Calculated properties

Sc2RhIrAl4 (Amm2) / DFT (r2SCAN) / N_3d(EF) of Sc in states/(eV·Sc atom): 0.86 / N_4d(EF) of Rh in states/(eV·Rh atom): 0.34 / N_5d(EF) of Ir in states/(eV·Ir atom): 0.36 / N_3p(EF) of Al in states/(eV·Al atom): 0.41
In3PaSn2Te6 (C2/m) / r2SCAN+rVV10 / V/N: 34 Å3/atom
NbTe2 (R-3m) / hybrid DFT (HSE06) / largest absolute integrated magnetization in any Nb atomic sphere: 0.70 μ_B
orthorhombic Ba2Pd5Sn3 (Ibam) / DFT (r2SCAN) / ⟨q_Bader⟩(Ba): 1.30 e / ⟨q_Bader⟩(Pd): -0.67 e / ⟨q_Bader⟩(Sn): 0.25 e
orthorhombic Ca2RuGa2 (Immm) / DFT (r2SCAN) / real part of the dielectric constant at a wavelength of 633 nm: -5.2 / ε″(633 nm): 13
monoclinic Fe2RhPt2 (C2/m) / DFT (r2SCAN) / V/N: 14 Å3/atom
Pb2La4I3 (P-3m1) / r2SCAN+rVV10 / calculated VBM–CBM gap: 0.0 eV
hexagonal Ho3(SeO3)4F (P63mc) / DFT (r2SCAN) / valence-band separation Ev1 − Ev2: 0.11 eV